Computed values

compound; space group; system; theory; remark; result
B19 MoPt; -; (001) surface orientation, in-plane transport direction orthogonal to [010], no grain boundaries, purely diffuse surface scattering; r2SCAN + a Boltzmann size-effect model; "not checked against measurements; its bulk resistivity comes from a calculation that missed its lab check"; "line resistivity at 295 K (5 nm CD, aspect ratio 1) 26.8 uOhm cm; line resistivity at 295 K (10 nm CD, aspect ratio 1) 21.5 uOhm cm; line resistivity at 295 K (20 nm CD, aspect ratio 1) 18.7 uOhm cm"
solid Mo(C5H15N2Si)(NtBu)2Br (C5H15N2Si has SMILES CN(C)[N-][Si](C)(C)C); -; molecular crystal, space group P21/c, 4 formula units per primitive cell, hypothetical packing copied from the W analogue, an ordered model of a disordered crystal; rev-vdW-DF2; -; "average length of the Mo–Br bonds 2.532 Å; average length of the Mo–N bonds 1.937 Å; shortest non-bonded C...H distance between molecules 2.74 Å; minimum intermolecular H–H distance 2.24 Å; shortest non-bonded Br...H distance between molecules 2.95 Å; shortest non-bonded Mo...C distance between molecules 4.38 Å"
one added water molecule (whole or as two hydroxyls) in amorphous InGaZnO4 of low density (5.24 g/cm³); -; at a site beside a void where it rests at charge 0 as two hydroxyls, with O bonded to In at 2.06 Å, In at 2.09 Å, and O bonded to Zn at 2.02 Å, In at 2.33 Å, In at 2.38 Å, Fermi level at the conduction band minimum, against water vapour; r²SCAN; "a learned potential made the glass; not checked against measurements, and a related check on crystals missed; without dispersion; one site in one model"; charged-state formation energy (q = 0) -0.97 eV
decomposition of the AlBr adsorbate to Al and Br adatoms on molybdenum (110); -; -; r2SCAN+rVV10//rev-vdW-DF2; "the same calculation in rev-vdW-DF2 missed its lab check; an earlier saddle may be higher; the saddle is mainly another motion than the bond's breaking"; "reaction barrier measured from the adsorbed reactant 0.10 eV; E_a,app (from the gas-phase reactant) -3.12 eV"
gaseous GaCl3(thf); -; name: trichloro(tetrahydrofuran)gallium; ωB97X-D3(BJ); -; largest Cl–Ga–O bond angle 102 deg
gas-phase dissociative electron attachment e⁻ + SnMe(OMe) → Sn(OMe)⁻ + CH3; -; -; PBE0-D3(BJ)//ωB97X-D3(BJ); not checked against measurements; 0 K thermochemical threshold energy 1.42 eV
Sr3Al2Ge2; Immm; r2SCAN structure, axes a < b < c; r2SCAN + Boltzmann transport with a constant mean free path; "this method missed its lab check; so anisotropic that a polycrystal's value can lie far from the mean"; "ordinary low-field Hall coefficient R_H for B ∥ a at 295 K (negative for electrons) 0.122 ×10⁻¹⁰ m³/C; normal Hall coefficient at 295 K (low field along b, negative for n-type conduction) 1.62 ×10⁻¹⁰ m³/C; low-field ordinary Hall coefficient R_H at 295 K for B ∥ c 4.58 ×10⁻¹⁰ m³/C; directional mean of the ordinary Hall coefficient for ω_cτ ≪ 1 at 295 K (R_H < 0 for electrons) 2.11 ×10⁻¹⁰ m³/C"
substrate-free film of 6 cation layers cut parallel to (10-10) from a wurtzite-type ZnO crystal (P63mc); -; 2×1 cell, with 1 × (3 O replaced by 2 N) on each face per 34 Å² cell; r2SCAN+rVV10; not checked against measurements; "cation sublattice layer spacing L1–L2 (L1 at the surface, both faces averaged) 2.628 Å; cation sublattice layer spacing L2–L3 (L1 at the surface, both faces averaged) 2.821 Å; cation sublattice layer spacing L3–L4 (L1 at the surface, both faces averaged) 2.803 Å"
amorphous 1:3:6 indium-gallium-zinc oxide; -; "O atom (bonded to 2 In, 1 Ga and 1 Zn; 3.58 Å from the defect) at interstitial H (charge +1; as a hydroxyl; nearest metals Ga at 2.3 Å, Zn at 2.5 Å, In at 2.6 Å, In at 2.9 Å and Ga at 2.9 Å)"; r²SCAN; "not checked against measurements; a learned potential made the glass; without the cell's charged background, about 0.2 eV higher per unit of positive charge; with the core hole its sign may differ"; "ΔE_B(O 1s, initial state) with respect to the pristine-film O average 1.00 eV; change in the atom's initial-state O 1s binding energy on introducing the defect 0.34 eV"
Al at the hcp Ru Σ7 (21-30)[0001] symmetric tilt GB; -; segregation site: most open Ru, boundary area per solute atom = 0.61 nm²; r²SCAN; this method missed its lab check; segregation energy ΔE_seg from a bulk Ru substitutional site (negative if bound) -0.75 eV
amorphous 1:2:1 indium-gallium-zinc oxide; -; "O atom (bonded to 1 In and 2 Zn; 2.92 Å from the defect) at an O vacancy holding one H (charge -1; as H on metal; the missing O was bonded to 1 Ga and 3 Zn; nearest metals Zn at 1.7 Å, Zn at 1.8 Å, Zn at 2.3 Å, Ga at 2.8 Å and In at 3.5 Å)"; HSE06 on r2SCAN geometries; "such values missed their lab check; a learned potential made the glass; metals trap two of the electrons, and in HSE06 such forms are almost never as stable as charge +1"; ¹⁷O quadrupolar coupling constant C_Q 3.97 MHz
hydroxylated monoclinic ZrO2(-111), with 4.5 bridging OH per nm²; -; "MoO2Cl2 adsorbed on a full inhibitor layer of butylphosphonic acid (bound by BuPO3H2 + OH* → PC4H10O3* + H2O; 4.5 per nm²), less one molecule per cell,, 1.33 nm² cell"; HSE06-D3(BJ)//r2SCAN+rVV10; "not checked against measurements; includes a rearrangement of the surface; the reference layer relaxed to a lower form"; molecular E_ads, negative for exothermic adsorption -1.02 eV
gas-phase dissociation CHF=CH⁺ (rearranged) → C2H2 + F⁺; -; parent molecule: 2-fluorovinyl radical; ωB97M-V//ωB97X-D3(BJ); not checked against measurements; energy of dissociation at 0 K 10.88 eV
slab model of the antipolar orthorhombic Pbca HfO2 (100) surface (free-standing, 6 cation layers); -; orientation given for a 10.0 × 5.2 × 5.0 Å bulk cell, uncapped film at its equilibrium in-plane lattice constants, areas referred to the as-cut film; HSE06 on r2SCAN+rVV10 geometries; "not checked against measurements; the k-mesh can miss a band edge"; bulk-referenced electron affinity (average of the two surfaces) 2.74 eV
aqueous In(OH)F(H2O)-OIn(OH)2(H2O) + HF2⁻ reaction (In–O cleavage, In2O3 cluster model); -; extra explicit waters: 3, etchant: 1 M, path: new group binds to the metal first; ωB97M-V/SMD//B3LYP-D4; "this method missed its lab check; the change with temperature is unreliable; rough, as its top isn't a saddle; the metal has fewer neighbors than in many solids, so may react far more easily than its film; the metal may hold too few waters; ωB97M-V's barriers on metals are below measured ones; forms with a further bridge, which can be much lower, were left out"; "free energy of activation ΔG_act (80 °C, max. rise from reactants or any prior minimum) 44.5 kJ/mol; log10(k_Eyring/s⁻¹) per bond at 80 °C with 1 mol/L etchant 6.3"
amorphous In-Ga-O with In:Ga = 3:1; -; "O atom (bonded to 1 In and 2 Ga; 2.87 Å from the defect) at interstitial H (charge +1; as a hydroxyl; nearest metals In at 2.8 Å, Ga at 2.9 Å, In at 2.9 Å, In at 3.1 Å and In at 3.1 Å)"; r²SCAN; "such values missed their lab check; a learned potential made the glass; includes a lasting rearrangement of the glass"; "¹⁷O quadrupolar coupling constant C_Q 5.64 MHz; asymmetry parameter of the nuclear quadrupole interaction 0.14"
Ga2O3 in the amorphous phase; -; "Ga atom (bonded to 4 O; 3.43 Å from the defect) at an O vacancy (charge 0; the missing O was bonded to 4 Ga; nearest metals Ga at 1.5 Å, Ga at 1.8 Å, Ga at 2.3 Å, Ga at 2.3 Å and Ga at 3.4 Å)"; r²SCAN; "not checked against measurements; a learned potential made the glass; with the core hole its sign may differ"; "ΔE_B(Ga 1s, initial state) with respect to the pristine-film Ga average -0.06 eV; change in the atom's initial-state Ga 1s binding energy on introducing the defect -0.13 eV"
gas-phase reaction InCl2(StBu) → InCl2(SH) + Me2C=CH2; -; -; CCSD(T)//PBE0-D3(BJ); not checked against measurements; ΔH^‡(298 K), single step 213.8 kJ/mol
α-quartz GeO2; #152; Si interstitial, under the most favourable growth conditions for the dopant, Δμ_Si = -3.78 eV relative to the elemental phase; r2SCAN with HSE06 band edges; "a lower state may be missing; an unsure finite-size correction; the guest may have taken a host atom's site; not checked against measurements"; "formation energy at the VBM for charge state +4 -6.49 eV; formation energy at the VBM for charge state +3 -5.02 eV"
atomic O adsorbed on Sc/Si-terminated ScSi(010) (axes c < a < b); -; -; optB88-vdW//rev-vdW-DF2; "the same calculation in rev-vdW-DF2 missed its lab check; the program warned about an electronic state"; formation energy referenced to gas-phase H2O and H2 -1.75 eV
gas-phase reaction HfCl4 + cyclo[NHSiH2NHSiH2] → Hf(cyclo[NSiH2NHSiH2])Cl3 + HCl; -; "second reactant: a molecular model of a silazane ring of two Si; surface modeled: silicon nitride"; PBE0-D3(BJ)//ωB97X-D3(BJ); "not checked against measurements; a structure keeps a stray imaginary mode"; ΔH_r(T = 298 K) 45.2 kJ/mol
NiSi; #62; solute Au atoms, chemical-potential range limited by precipitation of the pure elements or by vacancies forming spontaneously, without other compounds as competing phases; RPBE on r2SCAN geometries; not checked against measurements; "activation energy for interstitial diffusion at equilibrium under Ni-rich conditions, referenced to the most stable site 3.76 eV; activation energy for interstitial diffusion at equilibrium under Si-rich conditions, referenced to the most stable site 3.47 eV"
gaseous Mo(CO)3(CNMe); -; name: tricarbonyl(methyl isocyanide)molybdenum; ωB97X-D3(BJ); -; "shortest central atom–ligand distance d(Mo–C) 1.915 Å; longest centre–ligand distance r_max(Mo–C) 2.139 Å; C-Mo-C bond angle (min.) 87 deg; maximum C-Mo-C angle 178 deg"
amorphous 4:1:1 indium-gallium-zinc oxide; -; "O atom (bonded to 2 In, 1 Ga and 1 Zn; 3.84 Å from the defect) at an O vacancy holding two H (charge 0; as two H on metals; the missing O was bonded to 3 In and 1 Ga; nearest metals In at 2.2 Å, In at 2.2 Å, In at 2.2 Å, Ga at 2.3 Å and In at 3.1 Å)"; r²SCAN; "such values missed their lab check; a learned potential made the glass"; "¹⁷O quadrupolar coupling constant C_Q -2.01 MHz; asymmetry parameter of the nuclear quadrupole interaction 0.56"